formula & space group & theory & result \\
\hline
Mg6AgGa3 & P21/m & r²SCAN & average volume per atom 19.1 Å³ per atom \\
CuNi$_{3}$ & P-6m2, no. 187 & r²SCAN & mean imaginary part of the interband dielectric function from 800 to 2500 nm 42 \\
BiYLaAs & R3m, no. 160 & HSE & calculated band gap E$_{g}$ 0.00 eV \\
RhNi$_{2}$Cu$_{3}$O$_{6}$ & C2/m, no. 12 & r²SCAN+U & C44 23.1 GPa; C55 23.5 GPa; C66 53.5 GPa; C15 2.6 GPa; C25 -2.8 GPa; C35 -1.5 GPa \\